[r2SCAN+rVV10] lead(II) chloride [P-6]: density = 5.86 g/cm³, cohesive energy = 3.31 eV/atom; vs observed: PbCl2 (Pnma): density = 5.85 g/cm³ (specific gravity), cohesive energy = 191.2 kcal/mol
[r2SCAN+U] Li6VCl8 [Fm-3m]: density = 2.31 g/cm³, energy above competing phases = -1 meV/atom; vs observed: density = 2.28 g/cm³ (powder)
[r²SCAN] TcNiP [Pnma]: density = 8.82 g/cm³, energy above competing phases = 28 meV/atom, cohesive energy = 5.31 eV/atom, states at Fermi level = 0.46 per eV per atom
[r²SCAN] Zr2FeCo3Si4 [P-4m2]: density = 6.55 g/cm³, energy above competing phases = 14 meV/atom, cohesive energy = 5.58 eV/atom, states at Fermi level = 0.40 per eV per atom
[PBE] Ti2Ni5Pt [Cmcm]: density = 9.74 g/cm³, energy above competing phases = -17 meV/atom, cohesive energy = 5.55 eV/atom, states at Fermi level = 0.17 per eV per atom
[r2SCAN+U+rVV10] Li2CoCl4 [Cmmm]: density = 2.74 g/cm³, energy above competing phases = 1 meV/atom
[r²SCAN] Co8S7 [Amm2]: density = 4.20 g/cm³, cohesive energy = 4.16 eV/atom
[r2SCAN+rVV10] PbSn2IF5 [Cm]: density = 6.34 g/cm³, energy above competing phases = -3 meV/atom, cohesive energy = 3.96 eV/atom
[r2SCAN+rVV10] KLiCdS2 [R3m]: density = 3.22 g/cm³, energy above competing phases = 25 meV/atom, cohesive energy = 3.22 eV/atom
[r2SCAN+rVV10] TlBiSe2 [R-3m]: density = 7.93 g/cm³, energy above competing phases = 64 meV/atom, cohesive energy = 3.02 eV/atom
[r2SCAN+U] sodium manganese trifluoride [Pm-3m]: density = 3.16 g/cm³, energy above competing phases = 112 meV/atom; vs observed: NaMnF3 (Pnma): density = 3.48 g/cm³
[r²SCAN] LaCo2Se2 [I4/mmm]: density = 7.72 g/cm³, energy above competing phases = 455 meV/atom, cohesive energy = 4.47 eV/atom, states at Fermi level = 0.51 per eV per atom
[r²SCAN] BiF3 [Pnma]: density = 7.93 g/cm³, cohesive energy = 3.84 eV/atom; vs observed: BiF3 (phase not stated): density = 8.25 g/cm³ (293 K), cohesive energy = 3.47 eV per atom (heats of formation)
[r2SCAN+rVV10] Eu3SnI8 [P-3m1]: density = 5.14 g/cm³, energy above competing phases = 7 meV/atom, cohesive energy = 3.37 eV/atom
[r²SCAN] ScMnH8 [P-4], spin-paired calculation: density = 2.84 g/cm³, cohesive energy = 2.51 eV/atom, states at Fermi level = 0.085 per eV per atom
[r²SCAN] thallium(III) oxyfluoride [Fddd]: density = 9.81 g/cm³, energy above competing phases = 40 meV/atom, cohesive energy = 3.29 eV/atom; vs observed: TlOF (cubic, I213): density = 9.9 g/cm³
[r2SCAN+rVV10] BiAu3I6 [C2/m]: density = 7.07 g/cm³, cohesive energy = 2.38 eV/atom
[r²SCAN] NiAs-type chromium(II) selenide: density = 5.65 g/cm³, cohesive energy = 3.69 eV/atom, states at Fermi level = 0.317 per eV per atom; vs observed: density = 6.1 g/cm³
[PBE] LiBeN [P213]: density = 2.12 g/cm³, energy above competing phases = 46 meV/atom, cohesive energy = 4.36 eV/atom
[PBE+U] ZnCo2O3 [Cc]: density = 5.19 g/cm³
[PBE] KLuO2 [P63/mmc]: density = 6.52 g/cm³, energy above competing phases = 3 meV/atom, cohesive energy = 5.55 eV/atom
[r²SCAN] NaMoO3 [Pnma]: density = 4.90 g/cm³, energy above competing phases = 6 meV/atom, cohesive energy = 5.24 eV/atom, states at Fermi level = 0.23 per eV per atom
[r2SCAN+rVV10] Tl4InO2Br3 [P-4m2]: density = 7.89 g/cm³, energy above competing phases = 127 meV/atom, cohesive energy = 3.25 eV/atom
[r²SCAN] rutile GeO2 [P42/mnm], no spin: density = 6.22 g/cm³, cohesive energy = 5.00 eV/atom; vs observed: GeO2 (rutile, P42/mnm): cohesive energy = 340.9 kcal/mol; GeO2 (α, tetragonal, P42/mnm): density = 6.239 g/cm³ (293 K)